Calculations on a neutral Bi-on-Ru antisite in BiRuO3 (space group R3c) (30-atom cell) with PBEsol yield a near-Fermi-level density of states (DOS, window half-width ≈ 0.4 eV) of 0.438 states/eV per atom.
Calculations on nitrogen on the carbon site in trigonal Sn2CSi (space group P3m1) (25% N) with PBE yield a near-Fermi-level density of states (DOS, window half-width ≈ 0.4 eV) of 0.242 states/eV per atom.